First-principles data

formula  space group  system  functional  remark  result
low quartz (silicon(IV) oxide)  -  O self-interstitial, charge 0, C1 symmetry, local vibrational mode: the highest of 2, in a phonon gap  HSE06 at r2SCAN's lattice  its lab check passed, but had no case like this  ν_harm 1076 cm^-1
AlN(10-10) slab with a single H adsorbed on every top-layer N and a single NH2 on every top-layer Al  -  band of the symmetric N-C stretch of CH3 bonded to N (mixed with the rock of CH3 bonded to N; 3 modes per cell) at the reacting site after the step N-H* + Hf(NMe2)4 → N-Hf(NMe2)3* + HNMe2, cell area 0.9 nm²  GGA-PBEsol  the product may have lower forms  harmonic vibrational frequency (intensity-weighted average) 963 cm^-1
hydroxylated m-HfO2(-111) with 2.3 terminal and 2.3 bridging OH groups per nm²  -  band of the O-H stretch of OH bonded to two Hf (one mode per cell) at the reacting site before the step O-H* + O-HfCl3* → (O)2HfCl2* + HCl (earlier: HfCl4 binds at O-H and loses Cl as HCl), cell area 1.3 nm²  GGA-PBEsol  such values missed their lab check in r2SCAN+rVV10  ν̃_harm 3657 cm^-1
otherwise hydrogen-saturated 2×1 silicon (001) surface  -  band of the scissor of SiH2 bonded to Ge and Si (one mode per cell) at the reacting site after the step Si2H6(g) → Si2H5* + H* (at the two atoms of one dimer (bare Si and bare Ge)), cell area 2.4 nm²  rev-vdW-DF2  the product may have lower forms  ν̃_harm 887 cm^-1
β-Si3N4(0001) with 6.0 NH2 and 6.0 NH per nm²  -  band of the antisymmetric N-C stretch of CH3 bonded to N (mixed with the skeletal bend at Si bonded to two C and two N; one mode per cell) at the reacting site after the step N-H* + SiMe2(NMe2)2 → N-SiMe2(NMe2)* + HNMe2, 1.5 nm² cell  r2SCAN+rVV10  such values missed their lab check in r2SCAN+rVV10; the product may have lower forms  ν̃_harm 1187 cm^-1; harmonic wavenumber ν̃ of the deuterated analogue (D instead of H) 1179 cm^-1
4H-carborundum  -  Ga–H defect pair (Ga_Si–H_i), 4H polytype, charge 0, C1 symmetry, local vibrational mode: the 2nd highest of 3, a bend or wag of H across its bond to C  r²SCAN  -  ν_harm 1319 cm^-1; harmonic frequency with the defect's H replaced by D 997 cm^-1; wavenumber ν̃ in the harmonic approximation (C-13 rather than C-12 at a site 1.10 Å away from the defect's H) 1315 cm^-1
Ge(100)-(2×1) surface made up of H–Ge–Ge–OH dimers with all OH groups on one side of the row  -  band of the rock of CH3 bonded to C (mixed with the rock of CH3 bonded to N; the highest in wavenumber of 3 such; 4 modes per cell) at the reacting site after the step O-H* + Hf(NEtMe)4 → O-Hf(NEtMe)3* + HNEtMe, cell area 1.3 nm²  rev-vdW-DF2  the product may have lower forms  harmonic vibrational frequency (intensity-weighted average) 1049 cm^-1
wurtzite gallium mononitride  P63mc, hexagonal  Fe–H defect pair (Fe_Ga–H_i), charge +1, C3v symmetry, local vibrational mode: the 2nd highest of 3, a bend or wag of H across its bond to N, 2-fold degenerate  r²SCAN  -  ν_harm 809 cm^-1; wavenumber ν̃ in the harmonic approximation from the smaller displacement set of the XC functional comparison 813 cm^-1
zinc-blende indium monophosphide  -  C–H defect pair (C_P–H_i), charge 0, C3v symmetry, local vibrational mode: the 3rd highest of 4, 2-fold degenerate  PBEsol at r2SCAN's lattice  -  ω_harm (64-site cell, 1 k-point) 507 cm^-1
hydroxyl-terminated α-Al2O3(0001) (15.3 μ-OH/nm²)  -  band of the O-H stretch of hydrogen-bonded OH bonded to two Al (the 2nd highest in wavenumber of 3 such; 3 modes per cell) at the reacting site after the step O-H* + MoF6 → O-MoF5* + HF, cell area 1.4 nm²  rev-vdW-DF2  such values missed their lab check in r2SCAN+rVV10; the product may have lower forms  harmonic vibrational frequency (intensity-weighted average) 3626 cm^-1